Ir(111)-(2×2) with 0.25 ML of O in fcc sites, surface Ir atom (bonded to 9 Ir, and to C of the adsorbate; 1.1 Å below the adsorbate-free surface's top heavy atom) beside reacted ZnEt2 (split into C2H5Zn (on Ir) and C2H5 (on Ir)), coverage 0.98 × 10¹⁴ cm⁻² by r2SCAN ΔSCF on r2SCAN+rVV10 geometries (remark: its lab check passed, but had no case like this; other products may be lower) → iridium 4f7/2 electron binding energy below the Fermi level after calibration against a single experimental peak 60.29 eV, Ir 4f7/2 BE shift from the substrate signal -0.52 eV, Ir 4f7/2 initial-state shift vs. the substrate line -0.64 eV, final-state contribution to the Ir 4f7/2 core-level shift relative to the substrate peak 0.12 eV